| Compound | Symmetry | Case | Method | Remark | Result |
|---|---|---|---|---|---|
| RuCp2 adsorbed on Si(100)-(2×1), with one Cl on each dimer atom | - | intact molecule, surface coverage 0.85 nm^-2 | rev-vdW-DF2//r2SCAN+rVV10 | not checked against measurements | adsorption energy, defined as E(adsorbate/surface) − E(surface) − E(free adsorbate) -0.47 eV |
| gas-phase reaction Ba(acac)2 + H2O → Ba(OH)(acac) + Hacac | - | acac: acetylacetonato | ωB97M(2)//PBE0-D3(BJ) | not checked against measurements | reaction enthalpy ΔHr at T = 298 K 105.8 kJ mol⁻¹ |
| the reaction H2* → 2 H* on Al-terminated Al3Ta(110) | - | - | optB88-vdW//rev-vdW-DF2 | not checked against measurements | reaction energy with each species adsorbed separately 0.17 eV |
| cubic Al | Fm-3m | ledge along [010] on the (100)-oriented surface, no reconstruction, monolayer-high, from the (501) vicinal surface with 10.0 Å wide terraces | RPBE on rescaled PBEsol geometries | the same calculation in r2SCAN+rVV10 missed its lab check; not converged with the slab's thickness or the k-mesh | formation energy per step-edge period 179 meV; ledge energy per unit length 44.1 meV/Å |
| MoO2Cl on Mo/N-terminated β-Mo2N(001) | - | - | detailed balance with unit sticking on rev-vdW-DF2 | this method missed its lab check on binding energies | common logarithm of the desorption rate coefficient k_des in s⁻¹ at 200 °C -37.7; common logarithm of the desorption rate coefficient k_des in s⁻¹ at 300 °C -27.8; common logarithm of the desorption rate coefficient k_des in s⁻¹ at 400 °C -20.8 |
| W(CO)6 adsorbed on bare Co(0001) | - | coverage 1.19 per nm², intact | r2SCAN+rVV10 | at best metastable, as a reacted form is lower in r2SCAN+rVV10 | shortest bond from adsorbate W to surface Co 2.72 Å; shortest bond from adsorbate C to surface Co 1.83 Å; shortest bond from adsorbate O to surface Co 2.18 Å; maximum change in W–C bond length upon adsorption 0.228 Å; maximum change in C–O bond length upon adsorption 0.064 Å |
| C on O's site in a stack of monoclinic HfO2(001) between TaN(001) electrodes | - | 2.2 Å from the outermost atomic plane of the electrode at interface 1, coordinated by 2 Hf and 1 Ta, 7.5×10¹³ cm⁻² | PBEsol | one site in one model; not checked against measurements | defect formation energy (DFE) at the electrode's EF, w.r.t. C(graphite) and molecular O2 5.25 eV |
| the gas-phase reaction SbCl3(PH3) → SbCl3 + PH3 | - | - | PBE0-D3(BJ) | not checked against measurements; a ligand is only loosely held | bond dissociation enthalpy, ΔH_298 19.3 kJ mol⁻¹; ΔS_rxn at 298 K and 1 bar 114 J/(mol K) |